DFT results

Zr3Pd2Zn9 intermetallic (space group Immm, #71) by r²SCAN -> Zr 4d PDOS at E_F (states/eV/Zr atom) 0.98, Pd 4d PDOS at E_F (states/eV/Pd atom) 0.15, Zn 3d PDOS at E_F (states/eV/Zn atom) 0.010
Pt3CuZn4 intermetallic (space group I4/mmm, #139) by r²SCAN -> Pt 5d PDOS at E_F (states/eV/Pt atom) 0.16, Cu 3d PDOS at E_F (states/eV/Cu atom) 0.092, Zn 3d PDOS at E_F (states/eV/Zn atom) 0.008